{"formula": "Mo3Al", "sg": "Pm-3n", "case": "neutral Mo-site vacancy, Δμi ≤ 0 and vacancy E_f ≥ 0 as the only bounds on the rich limits, no limits from other compounds", "xc": "r2SCAN meta-GGA", "remark": "not checked against measurements", "Mo-rich formation energy [eV]": 3.36, "Al-rich formation energy [eV]": 3.02}
{"formula": "[VF(OH)2(H2O)3](aq)", "case": "triplet state, octahedral geometry", "xc": "ωB97M-V/SMD//B3LYP-D4 with no outer waters", "V–F Wiberg BO": 0.46, "WBI_min(V–OH)": 0.65, "WBI_max(V–OH)": 0.73, "lowest V–OH2 Wiberg bond index": 0.20, "max. WBI(V–OH2)": 0.27}
{"formula": "distorted cubic TaN(100) without adsorbates", "case": "C atom (bonded to 3 H and C; one of 4 alike) of intact adsorbed SiH2(NEt2)2, at a coverage of 0.65/nm²", "xc": "r2SCAN ΔSCF on r2SCAN+rVV10 geometries", "remark": "not checked against measurements; the thin slab distorts; the surface is metastable, as it has a lower form; the slab is probably too thin, so it may be 0.4 eV off; the hole is probably overscreened in this small cell", "core-level C 1s binding-energy shift (relative to C bonded to 3 H and C in gaseous SiH2(NEt2)2, after adding the adsorbate-free surface's work function) [eV]": -0.47, "final-state (screening) part of the C 1s shift (relative to C bonded to 3 H and C in gaseous SiH2(NEt2)2, after adding the adsorbate-free surface's work function) [eV]": -1.44}
{"formula": "bare C54-TiSi2(001)", "case": "Cl atom (bonded to Ta) of intact adsorbed TaCl5, coverage 0.64 per nm²", "xc": "PBEsol ΔSCF on r2SCAN+rVV10 geometries", "remark": "not checked against measurements; the thin slab distorts; the surface is metastable, as it has a lower form; at best metastable, as a reacted form is lower; a charge-transfer final state, so the main line may lie higher", "ΔEB(Cl 2p3/2) + Φ(adsorbate-free surface), relative to the average over 5 Cl bonded to Ta in gaseous TaCl5 [eV]": -4.62}
{"formula": "hydroxylated (-111) surface of monoclinic HfO2, bearing 2.3 terminal and 2.3 bridging OH groups per square nanometre", "case": "reaction Ru(dmbd)(CO)3 → Ru(dmbd)(CO)2* + CO (neutral ligand's displacement; dmbd = 2,3-dimethylbutadiene), in-plane supercell area 1.31 nm²", "xc": "r2SCAN+rVV10", "length of the newly formed Ru-O bond in the product [Å]": 2.26}
{"formula": "α-cristobalite SiO2(101) with 4.9 single silanols per nm²", "case": "band of the O-H stretch of weakly hydrogen-bonded OH bonded to Si (the lower in wavenumber of 2 such; one mode per cell) at the reacting site before the step O-H* + Si(nPr)Cl3 → O-SiCl3* + C3H8, 1.6 nm² cell", "xc": "DFT (PBEsol)", "⟨d⟩ of the stretching bonds [Å]": 0.984}
{"formula": "WOI3(ads) → WI3(ads) + O(ads) on the W(110) surface", "xc": "rev-vdW-DF2", "remark": "further bonds break past the saddle", "transition-state W–O bond length for the bond being broken [Å]": 2.47, "abs(ν_imag) at the TS, rigid slab [cm-1]": 25, "net adsorbate charge at the transition state from Bader analysis [e]": -1.90, "zero-point energy contribution to the forward activation barrier [eV]": -0.02}
{"formula": "Cr solute at the Σ9(221)[1-10] STGB in bcc Mo", "case": "one solute per 0.89 nm² of GB, occupying the most loosely packed Mo site", "xc": "r2SCAN meta-GGA", "remark": "this method missed its lab check", "dopant or impurity segregation energy, bulk Mo substitutional site as zero (negative if trapped) [eV]": -0.12}